DFT results

## (2×1) phase of Br-covered Si(001), neutral Ge atom on Si's site, 2.36 nm² surface cell
RPBE//r2SCAN+rVV10 results
remark: r2SCAN+rVV10 missed its lab check
segregation energy from layer 9 to layer 6, negative if favorable: 0.00 eV